Simulation summary

Formula & Symmetry & Method & Remark & Result & observed \\
\hline
CsKB6H6 & F-43m & PBE+D3(BJ) & - & mean electronic dielectric constant ε$_{∞}$ 2.850; static refractive index n(0) averaged over directions 1.688; optical anisotropy Δn (n$_{e}$ − n$_{o}$) 0.000 & - \\
orthorhombic InGa$_{2}$Al$_{2}$As$_{5}$ & Imm2 & LDA & doubtful & mean electronic dielectric constant ε$_{∞}$ 12.63; static refractive index n(0) averaged over directions 3.554 & - \\
CsRbPtCl6 & F-43m & GGA-PBEsol & - & mean electronic dielectric constant ε$_{∞}$ 3.290; static refractive index n(0) averaged over directions 1.814; optical anisotropy Δn (n$_{e}$ − n$_{o}$) 0.000 & - \\
zinc blende ZnS & - & LDA & - & mean electronic dielectric constant ε$_{∞}$ 6.123; static refractive index n(0) averaged over directions 2.474; optical anisotropy Δn (n$_{e}$ − n$_{o}$) 0.000 & electronic permittivity = 5.1 (cubic, 298 K), refractive index = 2.35 (cubic, at 633 nm, bulk, mean index); ZnS (wurtzite, P63mc): size of the birefringence = 0.004 (single crystal, at 1400 nm) \\
tetragonal Bi$_{2}$NbVO$_{8}$ & I$\bar{4}$m2 & GGA-PBEsol & - & mean electronic dielectric constant ε$_{∞}$ 5.515; static refractive index n(0) averaged over directions 2.348; optical anisotropy Δn (n$_{e}$ − n$_{o}$) 0.303 & - \\
Sr2ZrSnO6 & I4/m & GGA-PBE & - & mean electronic dielectric constant ε$_{∞}$ 4.343 & - \\
TiNiSi & F-43m & GGA-PBE & doubtful & mean electronic dielectric constant ε$_{∞}$ 21.29; static refractive index n(0) averaged over directions 4.614 & - \\
high-temperature tetragonal NbPO$_{5}$ & - & GGA-PBE & - & mean electronic dielectric constant ε$_{∞}$ 3.983 & - \\